Calculated properties

With BLYP, we obtain for BaSc2O2 (I4/mmm, no. 139) a c33 of 45.25 GPa, a c44 of 8.30 GPa, a Poisson's ratio (Hill) of 0.287, an aggregate compressional wave velocity V_P of 4.351 km s⁻¹, a speed of sound (shear waves, polycrystal) of 2.380 km s⁻¹ and a θ_D^el of 270.1 K.